1. (11-20)-oriented Fe$_5$Pt surface in R-3m, 5.8 Å thick: DFT (r2SCAN) (remark: not the ground state) magnetization M 2.7 μB per atom
2. BaCaRu$_3$O$_{10}$ in Cm: GAM magnetization M 0.1 μB per atom
3. VTlF$_2$, slab model of the (11-20) surface, ≈10-Å-thick layer with the outermost Tl substituted by Al, indices in the ordered crystal's lattice basis: DFT (r2SCAN) magnetization M 0.8 μB per atom
4. Mg$_2$ZrTi, slab model of the (110) surface, approx. thickness 8 Å, Li instead of the outermost Mg: DFT-PBEsol magnetization M 0.2 μB per atom
5. Ba4Ag4ZnCoO4Se4 in Cmmm: hybrid DFT (HSE06) magnetization M 0.2 μB per atom
6. Co2PtAl3, (110) film, about 8 Å thick (on the ordered crystal's own axes): HISS magnetization M 0.4 μB per atom
7. TiMnSb in Pnma, (010) surface, 7.6 Å film: DFT (LDA) (remark: doubtful) magnetization M 0.7 μB per atom
8. Ni$_8$Cu$_3$ in C2/m: optPBE-vdW magnetization M 0.3 μB per atom
9. CoPtCu$_2$ in P4mm: DFT (LDA) magnetization M 0.4 μB per atom
10. Mn$_2$Pd$_3$Au$_6$ in C2/m: OFR2 magnetization M 0.8 μB per atom
11. TiMnFeAl in F-43m: DFT-PBEsol magnetization M 0.5 μB per atom
12. Fe3SnGe, (10-11) film, about 8 Å thick (on the ordered crystal's own axes), with Ru for the outermost Fe: DFT-PBEsol magnetization M 1.0 μB per atom
13. (1 0 0)-oriented NdCuGa$_3$ surface in I4mm, 4.2 Å thick: DFT-PBEsol magnetization M 0.7 μB per atom
14. (10-10)-oriented CoAuCu$_4$Sn$_6$ surface in P-3m1, 3.5 Å thick: HISS magnetization M 0.1 μB per atom
15. CrIr4 in I4/m, (001) surface, 7.5 Å film: r²SCAN+rVV10 magnetization M 0.4 μB per atom
16. (0 1 0)-oriented Mn$_2$Co$_3$Si surface in Cmmm, 17.9 Å thick: HISS magnetization M 1.9 μB per atom